According to PBEsol+D3(BJ), an ultrathin sheet of SnZnTe2 (P63mc, hexagonal) (3-layer stack) (remark: doubtful) has a work function of 5.63 eV.
According to HSE12s+SOC, the (010) surface plane of ZrNb2C3 (Immm, orthorhombic) (9.0 Å thick) has a work function of 3.37 eV.
At the DFT-r2SCAN level, the (100) surface plane of Cr4Fe (C2/m, monoclinic) (11.5 Å thick) (remark: doubtful) shows a work function of 4.17 eV.
At the DFT-HSE06 level, the neutral germanium vacancy (VGe) in a sheet of GeTe (calculated in a cell of 36 atoms) (remark: doubtful) shows a work function of 5.08 eV.
At the DFT-PBEsol level, the (110) surface plane of NiCu2Zn3 (P4/mmm, tetragonal) (5.6 Å thick) shows a work function of 4.48 eV.
At the DFT-r2SCAN level, the (010) surface of Pb4SnSSe4 (C2/m) (6.4 Å film) shows a work function of 3.93 eV.
At the DFT-HSE06 level, the (110) surface plane of MnIrCoAl (F-43m, cubic) (6.2 Å thick) (remark: doubtful) shows a work function of 4.56 eV.
According to DFT-HSE06, the (110) surface plane of Ir8Co (I4/mmm, tetragonal) (11.4 Å thick) has a work function of 5.68 eV.
At the r²SCAN+SOC level, the (11-20) surface plane of TiSe (P-6m2, hexagonal) (8.4 Å thick) shows a work function of 3.87 eV.
At the DFT-HSE06 level, the (100) surface of Pd4Ag3Ga (I4/mmm) (4.2 Å film) (remark: doubtful) shows a work function of 4.59 eV.
According to DFT-r2SCAN, the (100) surface plane of Hf2Ga2Al (Fdd2, orthorhombic) (9.3 Å thick) has a work function of 4.05 eV.
According to r²SCAN+D3(BJ), the (110) surface of Heusler TiPd2Sn (Fm-3m) (4.5 Å film) has a work function of 4.27 eV.
According to DFT (LDA), the (11-20) surface plane of NaCrSe2 (R3m, rhombohedral) (7.4 Å thick) has a work function of 4.31 eV.
At the DFT-r2SCAN level, a (10-10)-cut slab of MgRh2 (ca. 13 Å thick, outermost magnesium exchanged for cadmium) shows a work function of 4.39 eV.
At the r²SCAN+rVV10 level, the (111) surface of Y3Al (Pm-3m) (10.9 Å film) shows a work function of 3.57 eV.
According to r²SCAN+rVV10, the (001) surface plane of HfFeGe (I4/mmm, tetragonal) (19.7 Å thick) has a work function of 3.47 eV.
At the DFT-HSE06 level, the (11-20) surface of Zr2Ni3CuGa2 (P3m1) (6.1 Å film) shows a work function of 4.42 eV.
At the r²SCAN+D3(BJ)-ATM level, the (111) surface plane of K2VBr6 (Fm-3m, cubic) (5.9 Å thick) (remark: doubtful: the run may have ended in a false, metastable or unconverged electronic or spin state) shows a work function of 6.02 eV.
According to DFT-PBEsol, the (110) surface plane of IrRh4 (I4/m, tetragonal) (12.7 Å thick) has a work function of 4.70 eV.
According to DFT-HSE06, the (110) surface plane of ScTi4Ir5 (P4/mmm, tetragonal) (8.3 Å thick) has a work function of 4.44 eV.
At the DFT-r2SCAN level, Co substituting for Ga in a sheet of InGaSTe (1 in 9) (remark: doubtful) shows a work function of 5.52 eV.
According to DFT-HSE06, the (10-10) surface of TaNiGa (P-62m) (16.3 Å film) has a work function of 4.32 eV.
At the r²SCAN+SOC level, the (100) surface plane of IrAu2Zn5 (I4/mmm, tetragonal) (6.0 Å thick) (remark: doubtful: the cells may differ in a second way, such as a distortion that only some of them made, so their differences needn't come from the stated change) shows a work function of 4.61 eV.
In the lab, V (bcc, Im-3m) shows a work function of 4.3 eV (photoelectric emission). According to DFT-r2SCAN, the (001) surface plane of V (Fd-3m, cubic) (8.0 Å thick) has a work function of 3.57 eV.
At the DFT-HSE06 level, the (11-20) surface plane of Mo4C3 (R3m, rhombohedral) (7.5 Å thick) shows a work function of 4.24 eV.
At the DFT-HSE06 level, the (100) surface plane of YCuBC (P4/nmm, tetragonal) (3.5 Å thick) shows a work function of 3.47 eV.
At the DFT-HSE06 level, a (001)-cut slab of CrPd4 (ca. 8 Å thick, outermost chromium exchanged for tantalum) shows a work function of 4.61 eV.
According to DFT-HSE06, the (110) surface of Zr2NbAg (P4/mmm) (7.2 Å film) has a work function of 4.11 eV.
At the vdW-DF3-opt1 level, a (10-10)-cut slab of Ni6Zn2Ge (around 12 Å in thickness, indices relative to the ordered structure's axes) shows a work function of 5.07 eV.
At the DFT-r2SCAN level, the (010) surface of ScHf2Zr3N6 (C2/m) (14.4 Å film) shows a work function of 2.95 eV.
At the r²SCAN+rVV10 level, the (10-10) surface plane of NiAs-type AlP (P63/mmc, hexagonal) (15.5 Å thick) shows a work function of 6.00 eV.
According to r²SCAN+D4, the (101) surface of ThAsS (P4/nmm) (14.3 Å film) has a work function of 3.89 eV.